Simulation summary

Task: estimate the HSE06 result for CdI2-type HfS2.
Answer: theoretical direct band gap 2.81 eV

Q: What does HSE06 give for Th2BeO4Se in Pbcm?
A: The theoretical direct band gap is 4.21 eV, the theoretical SOC-corrected band gap is 4.11 eV, the crystal density is 8.91 g cm⁻³ and the energy relative to the most stable decomposition products is 71 meV per atom.

Task: estimate the LDA result for BeLaSi in P-6m2.
Answer: ΔH_f -0.54 eV per atom

Task: estimate the r²SCAN result for Lu2Li3Te4 in R-3m.
Answer: magnetic moment 0.00 μB/atom

Task: estimate the r²SCAN result for TaPt3 in Pm-3m.
Answer: ΔH_f -0.57 eV per atom

Q: What does r²SCAN give for TaLiS3 in C2/m?
A: The volume per atom is 20.5 Å³/atom.

Task: estimate the PBEsol result for LaScGeH in I4/mmm.
Answer: electron-phonon resistivity at 300 K 46.8 μΩ-cm

Q: What does r2SCAN, of the electrons alone, at long wavelengths give for PtY2Se2 in P-3m1?
A: The real part of the refractive index is 2.993 and the birefringence is 0.678.

Q: What does r²SCAN give for NiCaPN in P4/nmm?
A: The volume per atom is 13.4 Å³/atom.

Task: estimate the r2SCAN+D4, at 0 K, by one route result for WOCl4 in I4.
Answer: spontaneous electric polarisation (P_s) 27.1 μC cm⁻²

Measurements on Mo2BC (Cmcm) find a band gap of 0 eV (a metal, no gap).
Task: estimate the r²SCAN result for Mo2BC in Cmcm.
Answer: theoretical band-gap energy 0.00 eV

Q: What does r2SCAN+rVV10, for the best-conducting or the mean polarisation give for CaPoI in P4/nmm?
A: The energy of the first plasmon for the polarisation of highest conductivity or averaged over polarisations is 2.53 eV.

Q: What does r²SCAN give for InAuLi2 in F-43m?
A: The plasma energy (minimum over polarisation directions) is 7.57 eV, the flat-surface solar absorptance is 17 %, the plasmonic FOM (−Re ε/Im ε) at 633 nm is 4.45, the reflectivity at 633 nm is 90 %, the luminous transmittance in daylight (10 nm film) is 61 % and the polarised reflectance contrast ΔR at 633 nm is 0 points.

Q: What does r²SCAN give for TiNiSi in F-43m?
A: The slope of wavenumber versus pressure for the highest mode at the Brillouin zone centre is 3.47 cm⁻¹ per GPa, the Gruneisen parameter of the highest-frequency Gamma-point phonon is 1.73, the dω/dP of the highest Raman-active mode is 3.47 cm⁻¹ per GPa, the minimum Grüneisen parameter of zone-center modes above 50 cm⁻¹ is 1.68, the bulk modulus K under hydrostatic loading is 171 GPa and the highest zone-centre vibrational wavenumber excluding the longitudinal-optical (LO) shift is 342 cm^-1.

Experimentally, GaSe (hexagonal, layered) has a density of 5.03 g/cm³.
Task: estimate the r2SCAN+rVV10 result for ε-GaSe.
Answer: crystal density 5.03 g cm⁻³, energy relative to the most stable decomposition products -90 meV per atom and crystal binding energy relative to isolated atoms 3.54 eV per atom

Task: estimate the HSE06 result for SrI2 in Fm-3m.
Answer: theoretical band-gap energy 4.01 eV

Task: estimate the PBEsol result for Zr2PN in P63/mmc.
Answer: electron-phonon resistivity at 300 K 16.4 μΩ-cm

Task: estimate the r²SCAN result for W3O12B2 in Cm.
Answer: volume per atom 13.7 Å³/atom

Q: What does r2SCAN+rVV10 give for TlH3S2 in Pmma?
A: The volume per atom is 20.4 Å³/atom.

Task: estimate the r2SCAN+rVV10 result for Na3NiGe3 in Cmcm.
Answer: theoretical band-gap energy 0.00 eV

Task: estimate the r2SCAN+rVV10 result for CsTlF2 in C2/c.
Answer: crystal density 6.58 g cm⁻³, energy relative to the most stable decomposition products 5 meV per atom and crystal binding energy relative to isolated atoms 3.63 eV per atom

Q: What does PBEsol give for PbInNa2 in Pmmm (wavelength: 633, thickness: 10)?
A: The C* is 18, the flat-surface solar absorptance is 19 %, the luminous transmittance in daylight (10 nm film) is 42 %, the spectral width of the hyperbolic region is 0.28 eV and the polarised reflectance contrast ΔR at 633 nm is 52 points.

Q: What does r2SCAN+rVV10 give for Sn5Ir6B2 in P-62m?
A: The magnetic moment is 0.00 μB/atom.

Task: estimate the HSE06 result for CuAsTe in Pnma.
Answer: theoretical band-gap energy 0.00 eV